## added Cu atom in a-As2Se3, charge 0, mean over cells' lowest sites
r²SCAN+rVV10 on r²SCAN geometries results
remark: not checked against measurements; a learned potential made the glass; the guest binds to a flaw of the glass in some cells
solution energy relative to bulk Cu: 0.05 eV
solution energy relative to a free copper atom: -4.09 eV

## a-C:H with 36 at.% H (modeled as C96H54), one Cl2 molecule, at one cell's lowest site, centred 2.29 Å from the nearest atom of the undisturbed glass, closest contact Cl to H 2.06 Å
rev-vdW-DF2 on r²SCAN+rVV10 geometries results
remark: not checked against measurements; the glass is a bond-switching model; for the intact gas, which may also react with the glass
dissolution energy (referenced to the free gas, negative if favorable): 0.73 eV

## Cu-Al compound CuAl2 [I4/mcm], bromine trapped by the aluminum vacancy, Br next to 6 Al and 4 Cu, including the vacancy's formation, Br taken from Br2 gas, removed Al referred to the pure element
r²SCAN results
remark: not checked against measurements
energy of solution ΔE_sol (ZPE not included): 1.88 eV
zero-point-corrected energy of solution ΔE_sol: 1.89 eV

## GeS2 (amorphous), one Ar atom, at one cell's lowest site, centred 3.77 Å from the nearest atom of the undisturbed glass, closest contact Ar to S 3.76 Å
r²SCAN+rVV10 results
remark: not checked against measurements; a learned potential made the glass
dissolution energy (referenced to the free gas, negative if favorable): -0.25 eV
solution-energy zero-point correction ΔE_ZPE: 0.01 eV

## nickel silicide NiSi [Pnma], Ti_Si, rich limits set by the pure elements or spontaneous vacancies, ignoring other compounds
r²SCAN results
remark: not checked against measurements
Ti impurity formation energy in the Ni-rich limit, referenced to bulk Ti: -0.41 eV
Ti impurity formation energy in the Si-rich limit, referenced to bulk Ti: 0.54 eV

## molybdenum silicide MoSi2 [I4/mmm], Cu_Si
r²SCAN results
remark: not checked against measurements; may not be converged with the cell's size
E_sol(Cu), μ_Cu = E_bulk(Cu), μ_Si = E_bulk(Si): 1.44 eV

## single Co atom inserted into an organosilicate glass network (SiCOH) with a 2:3 ratio of methyl groups to Si atoms, charge +1, Fermi level at mid-gap, mean over cells' lowest sites
HSE06 on r²SCAN geometries results
remark: not checked against measurements; the glass is a bond-switching model
solution energy relative to a free cobalt atom: -1.55 eV

## OSG network (SiCOH) of composition Si22C22O33H66 with as many CH3 groups as silicon atoms, one CO2 molecule, at one cell's lowest site, centred 2.37 Å from the nearest atom of the undisturbed glass, closest contact O to H 2.54 Å
r²SCAN on r²SCAN+rVV10 geometries results
remark: not checked against measurements; the glass is a bond-switching model
dissolution energy (referenced to the free gas, negative if favorable): -0.06 eV

## Ti [P63/mmc], interstitial H, most stable site, H taken from H2 gas
r²SCAN+rVV10 on rescaled r²SCAN geometries results
energy of solution ΔE_sol (ZPE not included): -0.56 eV
energy of solution corrected for zero-point vibrations using r2SCAN frequencies: -0.52 eV

## added Al atom in a-Ta2N, relaxed from the largest voids, mean over sites
PBEsol on r²SCAN geometries results
remark: not checked against measurements; a learned potential made the glass; the glass settled further at some sites
solution energy relative to bulk Al: -0.10 eV

## W [Im-3m], Si_W
optB86b-vdW on r²SCAN geometries results
remark: not checked against measurements
solution energy of Si relative to bulk Si: 0.43 eV

## Al-Sc compound Al3Sc [Pm-3m], chlorine trapped by the aluminum vacancy, Cl next to 8 Al and 4 Sc, including the vacancy's formation, Cl taken from Cl2 gas, removed Al referred to the pure element
r²SCAN results
remark: not checked against measurements
energy of solution ΔE_sol (ZPE not included): 1.46 eV
zero-point-corrected energy of solution ΔE_sol: 1.46 eV